DFT results

Task: estimate the r2SCAN result for Cr4ZnGeC2 [P-6m2].
Answer: heat of formation 0.00 eV per atom

Task: estimate the r2SCAN result for CaLaPt2Si2 [P-3m1].
Answer: stiffness coefficient c11 177 GPa, stiffness coefficient c12 116 GPa, stiffness coefficient c13 62.5 GPa, stiffness coefficient c33 100 GPa, stiffness coefficient c44 34.4 GPa and stiffness coefficient c14 -3.4 GPa